Simulation summary

| compound | space group | theory | remark | result |
|---|---|---|---|---|
| Mn3WN4 | Pmn21 | r2SCAN meta-GGA | - | largest atomic moment 3.74 μB; magnetisation 0.00 T; lead of parallel spins over the best other order -276 meV per magnetic atom |
| CsAuC8 | Pmmm | r2SCAN+rVV10 | with spin-orbit coupling | energy above competing phases 90 meV/atom |